Simulation summary

When InLiSiO4 (Pnma) is calculated with r²SCAN+rVV10, the mean electron effective mass is 0.42 electron masses. We ran r²SCAN+rVV10 on cristobalite-type BAsO4 (I-4) and found that its mean electron effective mass is 0.65 electron masses. We ran r²SCAN on CdRb2F4 (I4/mmm) and found that its mean electron effective mass is 0.53 electron masses. We ran r²SCAN+rVV10 on Ga2ZnI4 (P21) and found that its mean electron effective mass is 0.49 electron masses. We ran r²SCAN+D4 on CdSb2O4 (C2/m) and found that its mean electron effective mass is 0.79 electron masses. We ran r²SCAN+rVV10 on YInF6 (Amm2) and found that its mean electron effective mass is 0.63 electron masses. When InPbF7 (P21) is calculated with r²SCAN+rVV10, the mean electron effective mass is 0.49 electron masses. When HgThAs2O8 (I-4m2) is calculated with r²SCAN+rVV10, the mean electron effective mass is 0.39 electron masses. When ZnAl2O7B2 (R32) is calculated with r²SCAN+rVV10, the mean electron effective mass is 0.53 electron masses. When InSnF3 (P-3) is calculated with r²SCAN, the mean electron effective mass is 1.00 electron masses. When SrTiTeO6 (P312) is calculated with r²SCAN+rVV10, the mean electron effective mass is 0.93 electron masses. We ran r²SCAN on TlIF6 (R-3) and found that its mean electron effective mass is 1.40 electron masses. When BiCdO2Br (P21/m) is calculated with r²SCAN+rVV10, the mean electron effective mass is 0.54 electron masses. We ran r²SCAN+D4 on kyawthuite (bismuth antimonate) (C2/c) and found that its mean electron effective mass is 0.73 electron masses. When PbGeO3 (R-3) is calculated with r²SCAN+rVV10, the mean electron effective mass is 0.92 electron masses. We ran r²SCAN+rVV10 on aluminum arsenate (AlAsO4) (I41md) and found that its mean electron effective mass is 0.36 electron masses. We ran r²SCAN on lead-zinc melilite (ZnPb2Si2O7) and found that its mean electron effective mass is 0.40 electron masses. We ran r²SCAN on InTlF6 (R-3) and found that its mean electron effective mass is 0.55 electron masses. We ran r²SCAN on scheelite-type PbWO4 (I41/a) and found that its mean electron effective mass is 1.11 electron masses. We ran r²SCAN on thorium tungstate (ThW2O8) (I-4) and found that its mean electron effective mass is 2.31 electron masses. We ran r²SCAN+rVV10 on CdYNaF6 (P3) and found that its mean electron effective mass is 0.59 electron masses. When InBeF5 (C2/c) is calculated with r²SCAN+rVV10, the mean electron effective mass is 0.70 electron masses. We ran r²SCAN+rVV10 on AsClF4 (Imm2) and found that its mean electron effective mass is 1.08 electron masses. When ilmenite-type magnesium titanate is calculated with r²SCAN+rVV10, the mean electron effective mass is 5.20 electron masses.